Simulation summary

formula, symmetry, system, functional, cell volume per atom [Å³/atom]
MoPd4Ni3, I4/mmm, at 6 GPa, DFT (PBEsol), 13
Ni4Cu3Ag2, Imm2, -, DFT (PBEsol), 12